LaCsTe$_{2}$ (R$\bar{3}$m); HSE06; calculated direct band gap: 2.73 eV; calculated band gap with SOC: 1.91 eV
ilmenite NbLiO$_{3}$; HSE06; calculated direct band gap: 5.61 eV; calculated band gap with SOC: 5.61 eV; volumetric mass density: 4.40 g cm⁻³; signed distance to the hull of all other phases (positive above): 24 meV atom⁻¹ [experiment: NbLiO3 (R3c): smallest direct gap = 4.0 eV (single crystal, 298 K, direct transition), band gap = 4.0 eV (approximate); NbLiO3 (trigonal, R3c): density = 4.64 g/cm³ (X-ray density)]
α-PbO2-type ZnF$_{2}$; HSE06; calculated direct band gap: 6.30 eV [experiment: ZnF2 (P42/mnm): band gap = 7.0 eV]
LuTlS$_{2}$ (R$\bar{3}$m); r2SCAN; calculated direct band gap: 2.91 eV
LaPO (P2$_{1}$/m); HSE06; calculated direct band gap: 0.84 eV
AuCsSiSe$_{3}$ (C2/m); HSE06; calculated direct band gap: 2.55 eV; calculated band gap with SOC: 2.30 eV
AlHg$_{2}$CuS$_{4}$ (I$\bar{4}$2m); HSE06; calculated direct band gap: 1.45 eV; calculated band gap with SOC: 1.43 eV
La2MgSnO6 (R-3); HSE06; calculated direct band gap: 6.16 eV; volumetric mass density: 6.68 g cm⁻³; signed distance to the hull of all other phases (positive above): 20 meV atom⁻¹
BiScTe3 (P21/m); HSE06; calculated direct band gap: 1.38 eV; calculated band gap with SOC: 0.27 eV
BaGe$_{7}$N$_{10}$ (Pc); HSE06; calculated direct band gap: 3.98 eV; calculated band gap with SOC: 3.87 eV
Y2FeCrO6 (P21/c); HSE06; calculated direct band gap: 3.08 eV; calculated band gap with SOC: 3.05 eV
Mg$_{3}$K$_{2}$SiP$_{4}$ (Ccce), non-spin-polarized; HSE06; calculated direct band gap: 2.47 eV; volumetric mass density: 2.05 g cm⁻³